DFT results

AlBi2LiRb2 in Ibam, positive charge carriers (holes) | HSE06 with spin–orbit coupling | Seebeck coefficient at 900 K and a carrier concentration of 1e+18 cm⁻³: 124 μV K⁻¹ | Seebeck coefficient at 900 K and a carrier concentration of 1e+19 cm⁻³: 336 μV K⁻¹ | Seebeck coefficient at 900 K and a carrier concentration of 1e+20 cm⁻³: 165 μV K⁻¹ | Seebeck coefficient at 900 K and a carrier concentration of 1e+21 cm⁻³: 68 μV K⁻¹
GaLiO6Se2 in I-42d, at 600 K | r2SCAN | frequency ω at which the normalized cumulative κL reaches 50%: 52 cm-1 | frequency ω at which the normalized cumulative κL reaches 90%: 113 cm-1
Ba2VO4 in I4/mmm | r2SCAN+U (remark: has imaginary modes; without LO-TO splitting) | ω_max(Γ): 566 cm-1
Ge3LaRh in I4mm | r2SCAN | plasma energy ħω_p along a: 4.0 eV | plasma energy along the c axis: 4.2 eV
RbVO2(IO3)2 in P-1 | r2SCAN | average frequency weighted by the Rb partial VDOS: 71 cm-1 | average frequency weighted by the V partial VDOS: 375 cm-1 | average frequency weighted by the I partial VDOS: 190 cm-1 | average frequency weighted by the O partial VDOS: 419 cm-1
O6ScSr2Ta in C2/m | r2SCAN | frequency of the most intense IR-active phonon: 235 cm-1 | integrated molar absorption coefficient of the strongest IR band: 2401 km/mol | total infrared intensity: 12633 km/mol | highest LO frequency of the IR-active modes: 749 cm-1
CN2O4Pr2Si in P-1 | r2SCAN | highest LO frequency of the IR-active modes: 2131 cm-1
zinc tetraborate in Cmcm, electrons in the conduction band | HSE06 with spin–orbit coupling | peak relaxation-time-normalized power factor at room temperature: 3.4 ×10¹⁰ W/(m K² s) | peak relaxation-time-normalized power factor at 600 K: 9.4 ×10¹⁰ W/(m K² s) | peak relaxation-time-normalized power factor at 900 K: 18 ×10¹⁰ W/(m K² s)